First-principles data

Task: estimate the HSE06 ΔSCF on r²SCAN geometries result for a pair made of fluorine substituting for oxygen and calcium substituting for zirconium in monoclinic zirconia (charge -1, on the O site with 3 Zr at 2.05 to 2.16 Å, atom: Ca with 6 O at 2.20 to 2.39 Å and 1 F at 2.24 Å, part of the defect) (remark: such values missed their lab check, which had only other elements).
Answer: Ca 2p binding energy minus that of calcium substituting for zirconium in charge state -2 0.47 eV